{"compound": "LaYPd4Sn2", "space_group": "R-3m", "method": "r²SCAN", "5d-projected electron count per La site in the occupied bands": 2.0, "band center ε_5d − EF of occupied La states [eV]": -2.46, "4f-projected electron count per La site in the occupied bands": 0.2, "band center ε_4f − EF of occupied La states [eV]": -2.19, "4d-projected electron count per Y site in the occupied bands": 2.0, "band center ε_4d − EF of occupied Y states [eV]": -2.83}